DFT results

ScGaAl2N4 (P2/m) by PBEsol → static permittivity 34.5
MgIn₂GeO₆ (R3̄) by PBEsol → static permittivity 17.9
ordered Hf₀.₂₅Zr₀.₅Ti₀.₂₅O₂ (Cmmm) by r2SCAN → energy of formation -3.66 eV per atom
SnPbGe₃Si₃ (Pm) by LDA → energy of formation 0.15 eV per atom
ordered AlP₀.₅Sb₀.₅ (P3m1), +1.5% [112̄0] uniaxial strain by PET-OMat-S (machine-learned potential) → energy relative to the unstrained cell 1.385 meV/atom, uniaxial stress, positive in tension 1.193 GPa
In₂Al₄P₃As₃ (P3m1) by HSE06 → energy of formation -0.54 eV per atom
TiVTa₆ (P4/mmm) by HSE06 → density of states within about 0.2 eV of the Fermi level 1.221 states/eV per atom
NbAs (niobium arsenide) (I4₁md), ε_biax = +1.2% in the (100) plane by HISS+SOC → energy relative to the unstrained cell 5.102 meV/atom, mean in-plane stress, positive in tension 3.778 GPa
ordered In₀.₅Ga₀.₅AsO₄ (P1̄) by PBEsol → energy of formation -1.45 eV per atom
As₄Se₃ (tetraarsenic triselenide) (R3̄m), under 4.5 GPa by r2SCAN+D3(BJ) → change in volume -9.127 %
Mg3Sc3Zn2Al (P-62m) by HSEsol → volume 19.8 Å³ per atom
SbAuNiSn (P3m1) by r2SCAN → energy of formation -0.18 eV per atom
Zr2Nb4C3 (P-3m1), on the lattice of Ti2Nb4C3 by HSE06 → density of states within about 0.2 eV of the Fermi level 0.514 states/eV per atom
YBiV₂O₈ (I4̄m2) by r2SCAN → density 5.271 g/cm³, mean distance to the nearest neighbour 1.820 Å, lattice constant a 7.223 Å, lattice constant c 6.374 Å, mean distance from Bi to its 8 nearest neighbours 2.432 Å, mean distance from Y to its 8 nearest neighbours 2.386 Å
WTa₂Al (P4₂/mmc) by LDA (remark: doubtful: it includes the strain energy of another functional's geometry) → energy of formation -0.10 eV per atom
Ga8TeSe7 (P3m1) by r2SCAN+D3(BJ) → energy of formation -0.63 eV per atom